## ReCaB4 in No. 65
r2SCAN results
shear modulus: 189 GPa
Young's modulus: 436 GPa